{"formula": "m-ZrO2 (-111) slab in vacuum (P21/c, 6 cation layers)", "case": "bare, doped with 2 Y for Zr and 1 O vacancy per 44 Å² cell, dopants in the middle layers", "xc": "one-shot HSE06 on r2SCAN+rVV10 orbitals and geometries", "remark": "not checked against measurements", "doping reaction energy (reactant: bixbyite Y2O3, by-product: monoclinic ZrO2) [eV per Y]": 0.687}